DFT results

formula  system  method  WBI of the W–O bond to the leaving group  partial charge on the central W from IAO population analysis [e]  IAO partial charge of the leaving oxygen atom [e]
the third transition state in the aqueous cleavage of the W-O bond of WO2(OH)-OWO2OH (a cluster model of WO3) by HF2⁻  4 further explicit waters, etchant at 1 mol/L, a path on which the metal first binds the new group; at this point: H transfer  ωB97M-V/SMD//B3LYP-D4  0.23  2.20  -0.84